DFT results

crystal & system & theory & remark & result \\
\hline
gaseous Ru(Me-amd)(CO)2 & name: dicarbonyl(N,N'-dimethylacetamidinato)ruthenium & r2SCAN-D4//ωB97X-D3(BJ) & not checked against measurements & vertical IE 7.15 eV; vertical electron affinity EA_v 1.49 eV; electron affinity E(optimized neutral) − E(optimized anion) 1.73 eV; first VDE of the corresponding monoanion 1.89 eV \\
gaseous NbI3 & name: niobium triiodide & ωB97M-V//ωB97X-D3(BJ) & not checked against measurements; unsure, as CCSD(T) disagrees & vertical IE 7.73 eV \\
gaseous Sb(NMe2)2 & name: bis(dimethylamido)antimony & CCSD(T)//ωB97X-D3(BJ) & not checked against measurements & vertical IE 6.26 eV; adiabatic ionisation energy 5.94 eV; vertical electron affinity EA_v 0.64 eV; electron affinity E(optimized neutral) − E(optimized anion) 1.16 eV; first VDE of the corresponding monoanion 1.36 eV \\
gaseous Ge(OH)2 & name: dihydroxogermanium & ωB97M-V//ωB97X-D3(BJ) & not checked against measurements & vertical IE 10.26 eV; adiabatic ionisation energy 9.72 eV; electron affinity E(optimized neutral) − E(optimized anion) 0.04 eV; first VDE of the corresponding monoanion 0.48 eV \\
gaseous MoO2ClI & name: chloroiododioxomolybdenum & PBE0-D3(BJ)//ωB97X-D3(BJ) & not checked against measurements & vertical IE 10.34 eV; electron affinity E(optimized neutral) − E(optimized anion) 2.73 eV \\
gaseous SiF2(OEt) & name: ethoxodifluorosilicon & CCSD(T)//ωB97X-D3(BJ) & not checked against measurements & vertical IE 9.25 eV; adiabatic ionisation energy 7.67 eV; vertical electron affinity EA_v 1.16 eV; electron affinity E(optimized neutral) − E(optimized anion) 2.05 eV; first VDE of the corresponding monoanion 2.97 eV \\
gaseous SnMe3(CH2tBu) & name: trimethyl(neopentyl)tin & PBE0-D3(BJ)//ωB97X-D3(BJ) & not checked against measurements & vertical IE 8.79 eV; adiabatic ionisation energy 7.93 eV \\
gaseous Bi(OMe) & name: methoxobismuth & r2SCAN-D4//ωB97X-D3(BJ) & not checked against measurements & vertical IE 7.68 eV; adiabatic ionisation energy 7.65 eV; vertical electron affinity EA_v 1.06 eV; electron affinity E(optimized neutral) − E(optimized anion) 1.23 eV; first VDE of the corresponding monoanion 1.22 eV \\
gaseous CoH2 & name: cobalt dihydride & r2SCAN-D4//ωB97X-D3(BJ) & not checked against measurements; lacks the spin-orbit correction & vertical IE 9.84 eV \\
gaseous Rh(NH2) & name: amidorhodium & PBE0-D3(BJ)//ωB97X-D3(BJ) & not checked against measurements & vertical IE 7.40 eV; adiabatic ionisation energy 7.41 eV; vertical electron affinity EA_v 0.66 eV; electron affinity E(optimized neutral) − E(optimized anion) 0.74 eV \\
gaseous Ti(OiPr)3 & name: triisopropoxotitanium & ωB97M-V//ωB97X-D3(BJ) & not checked against measurements & vertical IE 6.81 eV; adiabatic ionisation energy 6.45 eV; electron affinity E(optimized neutral) − E(optimized anion) 0.16 eV; first VDE of the corresponding monoanion 0.27 eV \\
gaseous Ru(CO)(N2) & name: carbonyl(dinitrogen)ruthenium & r2SCAN-D4//ωB97X-D3(BJ) & not checked against measurements & vertical IE 7.84 eV; adiabatic ionisation energy 7.80 eV; vertical electron affinity EA_v 1.27 eV; electron affinity E(optimized neutral) − E(optimized anion) 1.44 eV; first VDE of the corresponding monoanion 1.42 eV \\